At the r2SCAN+rVV10 level, non-crystalline TaHfOx (Ta:Hf = 59:41) (remark: a learned potential made the glass) shows a phonon heat capacity Cv(500 K) in the harmonic approximation of 0.335 J/(g K) and a phonon heat capacity Cv(600 K) in the harmonic approximation of 0.347 J/(g K).